DFT results

- La4MgZn5 (P4/m): GGA-PBE D_calc 5.77 g/cm³, formation energy ΔEcp relative to the most competing phases 63 meV atom⁻¹, energy of cohesion 2.66 eV/atom, Fermi-level density of states 0.87 per eV per atom
- RhNb4Si (P4/mcc, #124), spin polarization neglected: r²SCAN D_calc 8.31 g/cm³, energy of cohesion 6.38 eV/atom, Fermi-level density of states 1.08 per eV per atom
- MAX-phase GaMn2C: r²SCAN D_calc 7.05 g/cm³, formation energy ΔEcp relative to the most competing phases -21 meV atom⁻¹, energy of cohesion 4.40 eV/atom, Fermi-level density of states 0.39 per eV per atom; vs expt.: density 6.96 g/cm³ (theoretical density from lattice parameters)
- RbBeAs (P4/nmm): r²SCAN D_calc 3.97 g/cm³, formation energy ΔEcp relative to the most competing phases 141 meV atom⁻¹, energy of cohesion 2.89 eV/atom
- NaCoFeO3 (Cc): r2SCAN+U D_calc 3.96 g/cm³, formation energy ΔEcp relative to the most competing phases 20 meV atom⁻¹
- FeGa3S6 (P1): r²SCAN D_calc 3.45 g/cm³, formation energy ΔEcp relative to the most competing phases 45 meV atom⁻¹, energy of cohesion 3.79 eV/atom
- cubic Lu2Ge2O7: r²SCAN D_calc 8.53 g/cm³, formation energy ΔEcp relative to the most competing phases -41 meV atom⁻¹, energy of cohesion 6.14 eV/atom
- IrAg2LiF6 (R-3, #148): r²SCAN D_calc 7.22 g/cm³, formation energy ΔEcp relative to the most competing phases 14 meV atom⁻¹, energy of cohesion 3.73 eV/atom